## TiSiO₄ (titanium orthosilicate) (Pmc2₁)
SCAN results
remark: doubtful
hole mass (harmonic mean over directions): 1.704 m_e

## Zn₄Sn₄SbP₇ (P1)
PBEsol results
hole mass (harmonic mean over directions): 0.113 m_e
energy of mixing from ZnSnSb2 and ZnSnP2 in the I-42d structure: 21.36 meV/atom

## InGa2Al2As5 (R3m)
PBEsol results
remark: doubtful: the gap is so narrow that the bands may be inverted
hole mass (harmonic mean over directions): 0.090 m_e

## InGaP2N4O2 (P1)
mBJ results
hole mass (harmonic mean over directions): 2.286 m_e

## Pb4Zr2HfSnO12 (I4mm)
RPBE results
hole mass (harmonic mean over directions): 0.829 m_e

## La₂Br₅Cl (Pm)
PBE results
remark: doubtful
hole mass (harmonic mean over directions): 0.892 m_e

## 1T-SnSSe, free-standing 2D crystal, 2-layer slab
r2SCAN+D3(BJ) results
hole mass (harmonic mean over directions): 0.424 m_e

## Mg₂PCl (P6̄m2)
LDA results
remark: doubtful
hole mass (harmonic mean over directions): 0.558 m_e

## Sr2SeS (P4/mmm)
r2SCAN results
hole mass (harmonic mean over directions): 0.502 m_e
energy of mixing from SrSe and SrS in the Fm-3m structure: 14.09 meV/atom

## ZrAsBr (P3m1), free-standing 2D crystal, 2-layer slab
r2SCAN results
remark: doubtful
hole mass (harmonic mean over directions): 1.047 m_e

## Cu6Br5Cl (P31m)
LDA results
hole mass (harmonic mean over directions): 0.641 m_e
shear modulus (Hill average): 10.15 GPa
Young's modulus (Hill average): 28.90 GPa
highest zone-centre vibration of the computed cell: 270.2 cm⁻¹
energy of mixing from CuCl and CuBr in the P63mc structure: 1.303 meV/atom
Poisson's ratio (Hill average): 0.423

## In₂Ga₂P₂SbAs (Pm)
r2SCAN+D3(BJ) results
hole mass (harmonic mean over directions): 0.128 m_e

## In2ScGaAl4O12 (P1)
LDA results
hole mass (harmonic mean over directions): 6.055 m_e

## Y₃InO₆ (Pc)
r2SCAN results
remark: doubtful
hole mass (harmonic mean over directions): 2.472 m_e

## Na₂K₂H₃Cl (I4/mmm)
RPBE results
hole mass (harmonic mean over directions): 1.354 m_e

## Al₆PAs₂Sb₃ (Pm)
LDA results
hole mass (harmonic mean over directions): 0.300 m_e

## PbCdSSe (R3m)
PBE results
hole mass (harmonic mean over directions): 0.469 m_e

## Hf₂Ge₃SiN₈ (Pm)
AM05 results
remark: doubtful
hole mass (harmonic mean over directions): 1.516 m_e

## GeBi2Te4 (R3m)
r2SCAN+rVV10 results
hole mass (harmonic mean over directions): 0.436 m_e

## TiSn₂S₃Se₃ (R3)
r2SCAN+rVV10 results
remark: doubtful: the gap is so narrow that the bands may be inverted
hole mass (harmonic mean over directions): 0.455 m_e

## Li₆VPO₈ (Pm)
PBEsol results
remark: doubtful
hole mass (harmonic mean over directions): 3.039 m_e

## ZnPS₃ (C2/m)
r2SCAN+D3(BJ) results
hole mass (harmonic mean over directions): 0.663 m_e

## TiSn2S6 (C2/m), sheet, 2 layers
GLLB-SC results
hole mass (harmonic mean over directions): 0.375 m_e

## ZnSiN₂ (zinc silicon nitride) (P3m1)
r2SCAN results
hole mass (harmonic mean over directions): 0.743 m_e

## Cd2Zn3S4Se (R3m)
PBEsol results
hole mass (harmonic mean over directions): 0.299 m_e

## Rb2Tl2BrCl5 (I4mm)
PBEsol+D3(BJ) results
remark: doubtful
hole mass (harmonic mean over directions): 0.542 m_e

## In₂AlPAs₂ (Cm)
LDA results
hole mass (harmonic mean over directions): 0.119 m_e
shear modulus (Hill average): 34.49 GPa
Young's modulus (Hill average): 88.84 GPa
Poisson's ratio (Hill average): 0.288
Vickers hardness (empirical estimate): 5.207 GPa

## Sb2SeSI2 (Pmn21)
PBEsol results
hole mass (harmonic mean over directions): 0.741 m_e

## Be2Cd2Se3Te (Pmm2)
r2SCAN+D3(BJ) results
remark: doubtful
hole mass (harmonic mean over directions): 0.505 m_e

## Sn₈Se₅S₃ (Cm)
LDA results
hole mass (harmonic mean over directions): 0.292 m_e

## InGaAlN₃ (Cm)
r2SCAN+rVV10 results
hole mass (harmonic mean over directions): 0.492 m_e

## BPS2O2 (C2)
PBEsol results
hole mass (harmonic mean over directions): 0.893 m_e
shear modulus (Hill average): 43.01 GPa
Young's modulus (Hill average): 100.2 GPa
highest zone-centre vibration of the computed cell: 927.9 cm⁻¹
Poisson's ratio (Hill average): 0.164
longitudinal speed of sound in a polycrystal: 6.470 km/s